Simulation summary

formula	symmetry	case	method	remark	result
N3 Ta4	I4/mmm	carbon interstitial, lowest-energy site, C coordinated by 6 Ta, relative to C in diamond	PBEsol on rescaled r2SCAN geometries	not checked against measurements	E_sol (no ZPE) -0.49 eV
OsAl	Pm-3m	Ni on Al's site	PBEsol on r2SCAN geometries	not checked against measurements	heat of solution of nickel (references: bulk Ni and bulk Al) 1.39 eV
ZrB2	P6/mmm	La on Zr's site, rich limits set by the pure elements or spontaneous vacancies, ignoring other compounds	r2SCAN meta-GGA	not checked against measurements; may not be converged with the cell's size	solution energy of La under Zr-rich conditions, relative to bulk La 4.29 eV; solution energy of La under B-rich conditions, relative to bulk La 1.09 eV
extra yttrium atom in phosphosilicate glass with a 1:8 P-to-Si ratio	-	in the 0 charge state, mean over the most stable site of each cell	DD-PBE0 on r2SCAN geometries	not checked against measurements; the glass is a bond-switching model	E_sol (ref. free Y atom) -5.72 eV